First-principles data

Task: estimate the r2SCAN+rVV10 result for monoclinic C2H6ClCuSe (P2_1/c).
Answer: minimum carbon–hydrogen bond distance d_min 1.09 Å, minimum carbon–selenium bond distance d_min 1.95 Å and minimum copper–chlorine bond distance d_min 2.30 Å

Q: What does r2SCAN meta-GGA give for rhombohedral Pt2 Sc1 Sn2 Zr1 (R3m)?
A: The minimum zirconium–platinum bond distance d_min is 2.74 Å, the minimum platinum–tin bond distance d_min is 2.75 Å and the minimum scandium–platinum bond distance d_min is 2.77 Å.

Q: What does r2SCAN+rVV10 give for KSrSmBr6 (P-31c)?
A: The minimum samarium–bromine bond distance d_min is 2.86 Å, the minimum strontium–bromine bond distance d_min is 3.03 Å and the minimum potassium–bromine bond distance d_min is 3.25 Å.

Q: What does r2SCAN meta-GGA give for tetragonal Al2 Mo1 Ti1 (P4/mmm)?
A: The NN Al–Al separation is 2.71 Å and the minimum titanium–molybdenum bond distance d_min is 2.71 Å.

Task: estimate the r2SCAN+rVV10 result for monoclinic Mn1 Te6 Tl2 V2 (C2/m).
Answer: minimum vanadium–tellurium bond distance d_min 2.72 Å, minimum manganese–tellurium bond distance d_min 2.73 Å and minimum thallium–tellurium bond distance d_min 3.29 Å

Task: estimate the r2SCAN meta-GGA result for triclinic Ag2 Bi2 Cl2 S3 (P-1).
Answer: minimum silver–sulfur bond distance d_min 2.46 Å, minimum bismuth–sulfur bond distance d_min 2.60 Å and minimum silver–chlorine bond distance d_min 2.89 Å

Task: estimate the r2SCAN meta-GGA result for orthorhombic Ba2 Pt1 Zn3 (Fmmm).
Answer: minimum platinum–zinc bond distance d_min 2.56 Å, minimum barium–platinum bond distance d_min 3.38 Å and minimum barium–zinc bond distance d_min 3.42 Å

Task: estimate the r2SCAN meta-GGA result for tetragonal Ag1 Ca4 Sn3 (P4/mmm).
Answer: minimum calcium–silver bond distance d_min 3.26 Å and minimum calcium–tin bond distance d_min 3.26 Å

Task: estimate the r2SCAN meta-GGA result for trigonal Au1 Ge2 Pd1 (P-3m1).
Answer: minimum palladium–germanium bond distance d_min 2.59 Å and minimum gold–germanium bond distance d_min 2.68 Å

Q: What does r2SCAN meta-GGA give for orthorhombic Ru1 Sc6 Zn5 (Cmmm)?
A: The minimum scandium–ruthenium bond distance d_min is 2.79 Å and the minimum scandium–zinc bond distance d_min is 2.83 Å.

Task: estimate the r2SCAN+rVV10 result for hexagonal As2 Ba1 In2 (P6_3/mmc).
Answer: minimum indium–arsenic bond distance d_min 2.73 Å and minimum barium–arsenic bond distance d_min 3.27 Å

Q: What does r2SCAN meta-GGA give for tetragonal Ca2 Ga4 Pd3 Sn1 (P-4m2)?
A: The minimum palladium–gallium bond distance d_min is 2.46 Å, the minimum gallium–tin bond distance d_min is 2.70 Å and the minimum calcium–gallium bond distance d_min is 3.22 Å.